[LDA + Kubo-Greenwood on PBEsol geometries] amorphous Ni3Si, melt-quenched, atoms at rest (remark: the same calculation in r2SCAN missed its lab check on glasses; one sample is partly crystalline; a learned potential made the glass): residual resistivity = 88.1 μΩ·cm
[LDA + Kubo-Greenwood on PBEsol geometries] NiSi (Pnma), randomly placed interstitial O atoms, 3.1 per 100 lattice sites, atoms at rest, averaged over directions (remark: not checked against measurements; a cell changed shape, which a film might not allow): residual resistivity ρ0 = 52.6 μΩ·cm, ratio of residual resistivity ρ0 to defect content = 17 μΩ cm per % of sites
[r2SCAN + Kubo-Greenwood on PBEsol geometries] TaSi2 (P6222), random vacancies on the Si sublattice, 12.2 per 100 lattice sites, or 18% of the Si sites, atoms at rest, averaged over directions (remark: not checked against measurements): residual resistivity ρ0 = 196 μΩ·cm, ratio of residual resistivity ρ0 to defect content = 16 μΩ cm per % of sites
[LDA + Kubo-Greenwood on PBEsol geometries] TaC (Fm-3m), random vacancies on the Ta sublattice, 5.8 per 100 lattice sites, or 12% of the Ta sites, atoms at rest, averaged over directions (remark: not checked against measurements; some light atoms bonded to each other): residual resistivity ρ0 = 75.2 μΩ·cm, ratio of residual resistivity ρ0 to defect content = 13 μΩ cm per % of sites
[r2SCAN + Kubo-Greenwood on PBEsol geometries] CuAl2 (I4/mcm), randomly placed Al vacancies, 6.2 per 100 lattice sites, or 9% of the Al sites, atoms at rest, averaged over directions (remark: not checked against measurements): residual resistivity ρ0 = 28.0 μΩ·cm, ratio of residual resistivity ρ0 to defect content = 4.5 μΩ cm per % of sites
[LDA + Kubo-Greenwood on PBEsol geometries] RuAl (Pm-3m), random distribution of interstitial hydrogen, 11.8 per 100 lattice sites, atoms at rest, averaged over directions (remark: not checked against measurements): residual resistivity ρ0 = 8.4 μΩ·cm, ratio of residual resistivity ρ0 to defect content = 0.71 μΩ cm per % of sites
[r2SCAN + Kubo-Greenwood on PBEsol geometries] MoSi2 (I4/mmm), P randomly substituted for Si, 3.2 per 100 lattice sites, or 5% of the Si sites, atoms at rest, averaged over directions (remark: not checked against measurements; over 15% unsure, as the sampled cells differ; the extrapolation to zero broadening is over 20% unsure; the cells have too few levels near the Fermi level for a sure extrapolation; unreliable and perhaps mostly an artifact, as the method gives even the perfect crystal a sizable resistivity; the host has few or slow carriers, so it may be off severalfold): residual resistivity ρ0 = 11.2 μΩ·cm, ratio of residual resistivity ρ0 to defect content = 3.5 μΩ cm per % of sites
[LDA + Kubo-Greenwood on PBEsol geometries] Cu (Fm-3m), random distribution of interstitial carbon, 12.0 per 100 lattice sites, atoms at rest, averaged over directions (remark: not checked against measurements): residual resistivity ρ0 = 96.1 μΩ·cm, ratio of residual resistivity ρ0 to defect content = 8.0 μΩ cm per % of sites
[LDA + Kubo-Greenwood on PBEsol geometries] Al (Fm-3m), random distribution of interstitial nitrogen, 12.0 per 100 lattice sites, atoms at rest, averaged over directions (remark: not checked against measurements): residual resistivity ρ0 = 39.6 μΩ·cm, ratio of residual resistivity ρ0 to defect content = 3.3 μΩ cm per % of sites
[PBEsol + Kubo-Greenwood] TiAl (P4/mmm), anti-site disordering, long-range order parameter 0.00, where 1 is ordered and 0 random, atoms at rest, averaged over directions (remark: not checked against measurements): residual resistivity ρ0 = 154 μΩ·cm
[r2SCAN + Kubo-Greenwood on PBEsol geometries] IrAl (Pm-3m), antisite disorder, long-range order parameter 0.00, where 1 is ordered and 0 random, atoms at rest, averaged over directions (remark: not checked against measurements; the lattice partly rebuilt itself on relaxing; a cell changed shape, which a film might not allow): residual resistivity ρ0 = 237 μΩ·cm
[PBEsol + Kubo-Greenwood] Os2Al3 (I4/mmm), Al randomly substituted for Os, 6.0 per 100 lattice sites, or 15% of the Os sites, atoms at rest, averaged over directions (remark: not checked against measurements; spin-orbit coupling, which is left out, would probably raise it): residual resistivity ρ0 = 233 μΩ·cm, ratio of residual resistivity ρ0 to defect content = 39 μΩ cm per % of sites
[LDA + Kubo-Greenwood on PBEsol geometries] Ti5Si3 (P63/mcm), Ti randomly substituted for Si, 6.2 per 100 lattice sites, or 17% of the Si sites, atoms at rest, averaged over directions (remark: not checked against measurements; may be somewhat high, as the method gives the perfect crystal a resistivity too; the host has few or slow carriers, so it may be off severalfold): residual resistivity ρ0 = 168 μΩ·cm, ratio of residual resistivity ρ0 to defect content = 27 μΩ cm per % of sites
[PBEsol + Kubo-Greenwood] RhAl (Pm-3m), Rh randomly substituted for Al, 2.8 per 100 lattice sites, or 6% of the Al sites, atoms at rest, averaged over directions (remark: not checked against measurements): residual resistivity ρ0 = 119 μΩ·cm, ratio of residual resistivity ρ0 to defect content = 42 μΩ cm per % of sites
[LDA + Kubo-Greenwood on PBEsol geometries] PtSi (Pnma), random distribution of interstitial oxygen, 12.0 per 100 lattice sites, atoms at rest, averaged over directions (remark: not checked against measurements; the perfect host distorts too; part may come from the host's own distortion; the lattice partly rebuilt itself on relaxing; a cell changed shape, which a film might not allow; not fully relaxed): residual resistivity ρ0 = 267 μΩ·cm, ratio of residual resistivity ρ0 to defect content = 22 μΩ cm per % of sites
[r2SCAN + Kubo-Greenwood on PBEsol geometries] Ru (P63/mmc), random distribution of interstitial hydrogen, 12.0 per 100 lattice sites, atoms at rest, averaged over directions (remark: not checked against measurements): residual resistivity ρ0 = 3.4 μΩ·cm, ratio of residual resistivity ρ0 to defect content = 0.28 μΩ cm per % of sites